Task: estimate the rev-vdW-DF2//r2SCAN+rVV10 result for the reaction CH3O3S* + H2 → MeSO3H + H* at a full inhibitor layer of methanesulfonic acid (bound by MeSO3H → CH3SO3* + ½ H2; 5.7 per nm²) on bare (0001) face of ruthenium (1.57 nm² cell) (remark: r2SCAN+rVV10 missed its lab check on layers' densities and losses; the reference surface relaxed to a lower form).
Answer: energy of the adsorbed products relative to the separated reactants 0.72 eV, ΔE_rxn (separated reactants → separated products) 1.68 eV and byproduct desorption energy, E_des 0.96 eV

Task: estimate the rev-vdW-DF2 result for the decomposition of chemisorbed or physisorbed SiH3F to surface-bound SiH3 and F on Ni/Si-terminated NiSi(111) (remark: not checked against measurements).
Answer: energy of reaction with all species adsorbed separately -1.22 eV